formula & space group & system & functional & average DOS within approximately ±0.4 eV of the Fermi level [states/eV per atom] \\
\hline
Al$_{4}$Ir$_{3}$Ru$_{3}$Ti$_{2}$ & Imm2 & neutral Al on the Ru site (site 2 of 3), 24-atom cell & PBEsol & 0.207 \\
TiNb3Al12 & Im-3m & - & HSE06 & 0.418 \\